We ran r2SCAN-D4/SMD//B3LYP-D4 on the aqueous cleavage of the Si-O bond of SiF2-O in the ring SiF2O(SiH2O)2 (a cluster model of strained SiO2) by HF with H3O⁺ (with 3 extra water molecules treated explicitly, 1 mol L⁻¹ preassembled etchant, via an associative pathway) (remark: this method missed its lab check; the change with temperature is unreliable) and found that its decadic logarithm of the Eyring–Polanyi rate per bond in s⁻¹ at 80 °C with the pre-formed etchant complex at 1 mol dm⁻³ is 2.3.